AlCa2Sr [P4/mmm], neutral vacant Al site (VAl), supercell of 32 atoms by GGA-PBEsol => density of states within about 0.4 eV of the Fermi level 0.977 states/eV per atom
BaPdNiGa [R3m], (11-20) surface, 6.4 Å film by r²SCAN => mean distance to the nearest neighbour 2.591 Å, distance between the film's outermost nuclei 4.929 Å, shortest distance between two atoms 2.381 Å
Zr2TiV3N8 [Cm] by r²SCAN+D3(BJ) => density of states within about 0.4 eV of the Fermi level 0.405 states/eV per atom
Ti5CN4 [I4/mmm], neutral vacant Ti site (VTi) (next to 4 C and 2 N), supercell of 50 atoms by HISS => density of states within about 0.4 eV of the Fermi level 0.257 states/eV per atom
AlGa5NP5 [Pm], Cd substitutional on Ga (CdGa) (site 4 of 5), 1-in-10 replacement by PET-OMat-S+D3(BJ) (machine-learned potential) => substitution energy 1.50 eV
Sr2GaNbO6 [I4/m], (100) surface, 11.1 Å film by MACE-MPA-0 (machine-learned potential) => surface energy 0.97 J/m²
Hf5Te4 [I4/m], (110) surface plane, film 7.5 angstroms in thickness by HSE (remark: doubtful: it includes the strain energy of another functional's geometry) => surface energy 0.51 J/m²
Mg6AuBi2 [P-62m], (10-10) surface, 6.6 Å film by PET-OMat-S (machine-learned potential) => surface energy 0.42 J/m²
WCr4 [I4/m], (110) surface, 13.7 Å film by LDA (remark: doubtful: it includes the strain energy of another functional's geometry) => surface energy 3.71 J/m²
G-phase Al12Mn by optB88-vdW => density of states within about 0.4 eV of the Fermi level 0.296 states/eV per atom
zinc-blende BePo [F-43m], (110) surface plane, film 6.2 angstroms in thickness by HSE => mean distance to the nearest neighbour 2.482 Å, distance between the film's outermost nuclei 4.452 Å, shortest distance between two atoms 2.467 Å
Al4Cu2NiRu [Amm2], neutral vacant Ru site (VRu), supercell of 32 atoms by r²SCAN => mean outward shift of the defect site's first shell of neighbours -0.029 Å, largest shift of a host atom 0.111 Å
SbSe2, Bi substitutional on Se (BiSe) (3-fold site) in a sheet, 1-in-48 replacement by mBEEF (remark: doubtful) => electron affinity 5.08 eV
Ga2In3P4Sb [Cm] by sX-LDA => calculated band gap 0.00 eV
Ta4N5 [I4/m] by r²SCAN => density of states within about 0.4 eV of the Fermi level 0.177 states/eV per atom
CrNb4N5 [I4/m] by r²SCAN => volume 10.4 Å³ per atom
Ga4V2Hf [I4/mmm], (101) surface plane, film 16.0 angstroms in thickness by HSE (remark: doubtful: it includes the strain energy of another functional's geometry) => surface energy 1.64 J/m²
Rb4HCl2Br [P2/m], neutral vacant Cl site (VCl) (site 1 of 2), pure-element reservoirs, 32-atom supercell by WC (remark: doubtful: it includes the strain energy of another functional's geometry) => formation energy 5.09 eV
Ti2Mo2Rh [I4/mmm], (110) surface, 8.8 Å film by HSE => calculated band gap 0.00 eV
Sc3RuCoGa4 [P3], neutral Co interstitial, 27-atom cell by GGA-PBEsol => density of states within about 0.4 eV of the Fermi level 0.548 states/eV per atom
LaCuS2 [P3m1], (11-20) surface, 6.1 Å film by LDA => ionization energy 4.26 eV
V8N [P4_2/mnm], (100) surface plane, film 4.3 angstroms in thickness by HISS => density of states within about 0.2 eV of the Fermi level 0.764 states/eV per atom
Rb2Co2NiS4 [Fmmm], (110) surface, 4.9 Å film by HSE12s => electron affinity 2.38 eV
NbO [Pm-3m], Cl substitutional on O (ClO), 1-in-12 replacement by GGA-PBEsol (remark: doubtful) => substitution energy 5.10 eV
Bi2PdRhBa [P2_1/m] by GGA-PBEsol => lattice constant a 4.888 Å, lattice constant b 4.832 Å, lattice constant c 10.56 Å, density 10.19 g/cm³, mean distance to the nearest neighbour 2.828 Å, β of the conventional cell 91.74 °
NiZrSi [I4/mmm], (001) surface plane, film 12.9 angstroms in thickness by GGA-PBEsol => density of states within about 0.2 eV of the Fermi level 0.663 states/eV per atom
CaLiAs, (001) slab, thickness of about 8 Å, with substitution of the outermost Ca by Ba by r²SCAN => ionization energy 1.79 eV
YRh2B2C [I4/mmm], (100) surface, 7.5 Å film by HSEsol (remark: doubtful) => work function 4.35 eV
MoWTa2S8 [Imm2], P substitutional on S (PS) (site 3 of 4), 1-in-16 replacement by r²SCAN+D3(BJ) => lattice constant a 3.251 Å, lattice constant b 24.55 Å, lattice constant c 5.632 Å, mean distance from the doped site to its 3 nearest neighbours 2.440 Å, change in volume per atom 0.194 %
SnV3Ge5 [C2] by BLYP (remark: doubtful: it includes the strain energy of another functional's geometry) => energy of mixing from VGe2 and VSn2 in the P6222 structure 29.29 meV/atom
Pt2TiHfSe8 [C2], two-dimensional structure, number of layers: 1 by rVV10 => cleavage energy 0.41 J/m²
SnLu2Cl2 [P-3m1], two-dimensional structure, number of layers: 1 by LDA => density of states within about 0.2 eV of the Fermi level 0.295 states/eV per atom